According to r²SCAN, the (100) surface of Bi2Se2Te (Immm) (6.4 Å film) (remark: doubtful) has a vacuum work function of 5.28 eV. At the r²SCAN level, neutral Mg on the Ni site in Mg₂Ni₃Si Laves phase (24-atom supercell) shows an average outward displacement of the defect's nearest neighbors of 0.065 Å and a maximum atomic displacement in the host lattice of 0.159 Å. According to PBEsol, an Al dopant on a Mg site (11-fold site) in Mg₄Ag₂Cu (#166) (1 of 16 replaced) has a substitutional energy of -0.02 eV. According to HSE06, the (010) surface of Au2GaSn2 (Cmc21) (19.4 Å film) has a vacuum work function of 4.30 eV. At the r2SCAN+D3(BJ) level, the Zr₂ZnSi(010) surface (#38) (7.6 Å thick) shows a near-Fermi-level density of states (DOS, window half-width ≈ 0.2 eV) of 0.711 states/eV per atom. According to r²SCAN, the (0001) surface of MgIn2As2 (P63/mmc) (8.6 Å film) has a vacuum work function of 4.11 eV. According to BLYP, a Pd dopant on a Ni site in Ca₃NiGa₃ (#2) (1 of 4 replaced) has a near-Fermi-level density of states (DOS, window half-width ≈ 0.4 eV) of 0.663 states/eV per atom. According to BEEF-vdW, IrNi₄Zn₅ (#123) (remark: doubtful: it includes the strain energy of another functional's geometry) has a formation energy from the elements of -0.20 eV atom⁻¹. According to r²SCAN, a Bi dopant on a Zn site (site 2 of 3) in Zn₃Mo₂O₉ (#11) (1 of 6 replaced) has a net spin magnetisation per cell of 1 Bohr magnetons. At the PBEsol level, a Br dopant on a Se site (site 2 of 3) in Pb₆Se₅Te (#47) (1 of 20 replaced) (remark: doubtful: the k-mesh, or the interpolation on it, may be too coarse) shows a substitutional energy of -0.56 eV. At the r²SCAN level, MgZn₂S₂Se (#8) shows a cell parameter a of 13.04 Å, a b of 3.939 Å and a length of lattice vector c of 5.586 Å. At the MS-B86bl level, the AgPS(100) surface (#62) (5.9 Å thick) (remark: doubtful: it includes the strain energy of another functional's geometry) shows a surface energy σ of 0.08 J/m^2.